crystal & space group & case & method & remark & result \\
\hline
hydroxylated monoclinic HfO$_2$($\bar{1}$11) surface (2.3 terminal OH/nm², 2.3 bridging OH/nm²) & - & N atom (in C6H18HfN3O3; bonded to 2 C and Hf, and to Hf of the surface; one of 2 alike) of the adsorbed product of the step O-Hf(NMe2)3* + O3 → O-Hf(NMe2)2(NMeCH2-OOOH)* (earlier: Hf(NMe2)4 binds at O-H and loses NMe2 as HNMe2), coverage 0.76 per nm² & PBEsol ΔSCF on r2SCAN+rVV10 geometries & not checked against measurements; the product may have lower forms & core-level N 1s binding-energy shift (relative to N bonded to 2 C and Hf in gaseous Hf(NMe2)4) 0.09 eV \\
(101) surface of α-cristobalite SiO$_2$ with a single-silanol density of 4.9 nm⁻² & - & N atom (in a molecule with no bond to the surface; bonded to N and C; accepting an H bond from O) of intact adsorbed benzotriazole, coverage 0.61 per nm² & PBEsol ΔSCF on r2SCAN+rVV10 geometries & not checked against measurements & core-level N 1s binding-energy shift (relative to N bonded to N and C in gaseous benzotriazole) 0.29 eV \\
β-Si3N4 & P63/m & interstitial Pt, charge 0, atom: N with 3 Si at 1.76 to 1.77 Å and 1 Pt at 2.37 Å, 2.4 Å from the defect & PBEsol ΔSCF on r2SCAN geometries & such values missed their lab check & core-level N 1s binding-energy shift (relative to the same site in the perfect crystal) 0.37 eV; core-level N 1s binding-energy shift (relative to the mean over N's sites in the perfect crystal) 0.46 eV \\
SiO$_2$ film on Si$_3$N$_4$ & - & N atom (bonded to 2 Si at 1.62 to 1.65 Å with an angle of 140°; 3.2 Å from the defect's centre; 2.5 Å into the amorphous Si3N4 from the interface) at a Si dangling bond (backed by two N and one O) (charge -1; 0.2 Å into the amorphous Si3N4 from the interface) in a stack & HSE06 ΔSCF & atoms' shifts narrowly missed their lab check; one small model of the interface & core-level N 1s binding-energy shift (relative to the same atom without the defect) -2.55 eV \\
Ru(0001) with one hcp-bound O atom per four top-layer Ru atoms (2×2 periodicity) & - & N atom (bonded to N, and to Ru of the surface) of intact adsorbed N2, coverage 0.99 per nm² & RPBE ΔSCF on r2SCAN+rVV10 geometries & not checked against measurements & core-level N 1s binding-energy shift (relative to N bonded to N in gaseous N2, after adding the adsorbate-free surface's work function) -4.57 eV \\
AlN & - & O interstitial ($\mathrm{O_{i}}$), charge -2, atom: N with 4 Al at 1.82 to 1.96 Å, 2.4 Å from the defect & r2SCAN ΔSCF & such values missed their lab check & core-level N 1s binding-energy shift (relative to the perfect crystal) -1.71 eV; initial-state part of the N 1s shift (relative to the perfect crystal) -1.69 eV; final-state (screening) part of the N 1s shift (relative to the perfect crystal) -0.02 eV \\
H-terminated Si(100)-(2×1) (one H per dimer atom) & - & N atom (in C3CoNO4; bonded to O and Co, and to Si of the surface) of reacted Co(CO)3(NO) (inserted into a surface Si-Si bond), coverage 0.85 per nm² & PBEsol ΔSCF on r2SCAN+rVV10 geometries & not checked against measurements; other products may be lower; less sure, as electrons probably drifted into a level that the hole pulls down & core-level N 1s binding-energy shift (relative to N bonded to O and Co in gaseous Co(CO)3(NO)) -5.06 eV \\
GaN & - & N self-interstitial paired with the N self-interstitial ($\mathrm{N_{i}}$–$\mathrm{N_{i}}$), charge +2, atom: N with 2 N at 1.29 to 1.37 Å and 1 Ga at 1.93 Å, part of the defect & HSE06 ΔSCF on r2SCAN geometries & such values missed their lab check & core-level N 1s binding-energy shift (relative to the perfect crystal) 5.14 eV \\